Formula, Symmetry, System, Theory, Remark, Substitutional energy [eV]
rhombohedral Bi2Se3, R-3m, "substitutional Al impurity at the Bi site, 1-in-14 replacement", optB86b-vdW, doubtful: it includes the strain energy of another functional's geometry, -0.74